First-principles data

1. In2SnS4 (Cmcm): HSE06 hybrid DFT computed bandgap 0.7 eV
2. Hf2V3Ge4 (P21/c): r2SCAN meta-GGA n(Ge 4p) per atom summed over filled states 3.0, band center ε_4p − E$_{F}$ of occupied Ge states -3.96 eV
3. KAuZrSe$_{3}$ (#11): r2SCAN+rVV10 n(K 3p) per atom summed over filled states 6.0, mean energy of the filled potassium 3p states measured from the valence band edge -14.13 eV, n(Au 5d) per atom summed over filled states 9.6, mean energy of the filled gold 5d states measured from the valence band edge -4.35 eV, n(Zr 4d) per atom summed over filled states 2.7, n(Se 4p) per atom summed over filled states 4.7
4. Ti$_{2}$Co$_{2}$RhIrAl$_{2}$ (#115): r2SCAN meta-GGA (remark: metallic, and in good metals electrons carry most of the heat) B/G ratio 1.91, speed of sound (longitudinal) 6.22 km/s, transverse sound velocity 3.46 km/s, Debye-averaged speed of sound 3.85 km/s, Θ$_{D}$ 483 K, glass limit of κ$_{lat}$ 1.3 W/m-K
5. V$_{3}$O$_{4}$F$_{2}$ (#31): r2SCAN+U b-axis hole effective mass 2.8 m0, hole effective mass along [100] 3.8 m0, hole effective mass along c 7.8 m0
6. Ag2MgScF7 (Imm2): r2SCAN meta-GGA n(Ag 4d) per atom summed over filled states 10, mean energy of the filled silver 4d states measured from the valence band edge -0.86 eV, n(Sc 3d) per atom summed over filled states 1.0, mean energy of the filled scandium 3d states measured from the valence band edge -4.80 eV, n(F 2p) per atom summed over filled states 5.7, mean energy of the filled fluorine 2p states measured from the valence band edge -3.97 eV
7. Rb$_{2}$Co$_{2}$PaO$_{6}$ (#8): r2SCAN+U net spin magnetisation including spin-orbit coupling 0.99 μB per formula unit
8. CsU$_{2}$O$_{4}$F$_{5}$ (#63): r2SCAN meta-GGA m$_{e}$* (DOS) 16 m0, 300 K effective density of conduction-band states N$_{C}$ 1.5e+21 cm^-3, energy distance from the lowest conduction band to the next 0.00 eV, m$_{h}$* 6.5 m0, hole DOS effective mass 5.3 m0, valence-band effective DOS at 300 K 3e+20 cm^-3